Calculated properties

At the r²SCAN+rVV10 level, the cubic RbF(100)/rhombohedral RbTbS₂(10-11) interface shows a work of interfacial separation of 0.247 J/m2, a closest atomic contact across the interface of 2.61 Å and an interface dipole potential of 0.213 eV.
At the r²SCAN+rVV10 level, the rock-salt KF(100)/tetragonal CuInS₂(110) interface shows a work of interfacial separation of 0.420 J/m2, a closest atomic contact across the interface of 2.13 Å and an interface dipole potential of -2.98 eV.
According to r²SCAN+rVV10, the hexagonal Li₃P(0001)/hexagonal Na₃P(0001) interface has a work of interfacial separation of 0.729 J/m2, a closest atomic contact across the interface of 2.51 Å and an interface dipole potential of 0.539 eV.
At the r²SCAN+rVV10 level, the rhombohedral Ca₂Pt₃O₈(0001)/rhombohedral RbHoO₂(0001) interface shows a work of interfacial separation of 0.999 J/m2, a closest atomic contact across the interface of 2.31 Å and an interface dipole potential of 3.26 eV.